Computed values

Fe4GaGeIr2 (space group P-4m2)
functional: DFT (r2SCAN)
bulk modulus: 201 GPa

CaGe2IrZn (space group I-4m2)
functional: DFT (r2SCAN)
bulk modulus: 98 GPa